We ran r²SCAN on the (1 0 5) face of orthorhombic Li2NbO3 in Immm and found that its surface energy is 0.86 J/m2.
We ran r²SCAN on the (10-11) face of hexagonal TiW4C5 in P-6m2 and found that its surface energy is 3.58 J/m2.
We ran r²SCAN on the (1 1 0) face of orthorhombic PdInSn in Cmce and found that its surface energy is 0.87 J/m2.
We ran r2SCAN+rVV10 on the (10-11) face of rhombohedral SnGe3(SeO3)8 in R-3 and found that its surface energy is 0.98 J/m2.
When the (1 0 2) face of orthorhombic Sr2PaN3 in Fddd is calculated with r²SCAN, the surface energy is 0.90 J/m2.
When the (310) surface of Mg9Zn10SnTe20 in I-4 is calculated with r²SCAN, the surface energy is 0.31 J/m2.
We ran r²SCAN on the (2 1 0) face of orthorhombic ZrPdSb in Pnma and found that its surface energy is 1.02 J/m2.
We ran r²SCAN on the (1 1 -1) face of triclinic Mg4InGa7Te16 in P1 and found that its surface energy is 0.38 J/m2.
We ran GGA-PBEsol on the (11-20) surface of Mo3NiGe4 in R3 (no spin) and found that its surface energy is 1.82 J/m2.
When the (1 0 0) face of monoclinic MgZr2O5 in C2/c is calculated with r²SCAN, the surface energy is 1.20 J/m2.
When the (1 0 -1) face of monoclinic CsRbSc2O4 in Pc is calculated with r2SCAN+rVV10, the surface energy is 0.92 J/m2.
We ran r²SCAN on the (01-15) surface of YHf2N2 in R-3m and found that its surface energy is 1.48 J/m2.
When the (111) surface of half-Heusler MnCoSb in F-43m is calculated with r²SCAN, the surface energy is 1.37 J/m2.
When the (0 0 1) face of orthorhombic Mg16Hf16PN31 in Fmm2 is calculated with r²SCAN, the surface energy is 1.07 J/m2.
When the (0 0 1) face of tetragonal LiInTe in P4/nmm is calculated with r2SCAN+rVV10, the surface energy is 0.28 J/m2.
When the (110) surface of Y2RuIr in P4/mmm is calculated with r²SCAN, the surface energy is 1.67 J/m2.